According to r2SCAN+U, Ni3SiO5 (R-3m, #166) has a net magnetic moment of 0.00 μB/atom.

At the r2SCAN meta-GGA level, Ba2FeCoZn2As4 (P-4m2) shows a volume of 22.0 Å³/atom.

According to HSE06 hybrid DFT, AlCdSbSe (Cc, #9) has a computed band gap of 1.52 eV.

According to r2SCAN+rVV10, Sn3Al2N4 (P3m1, #156) has a net magnetic moment of 0.00 μB/atom.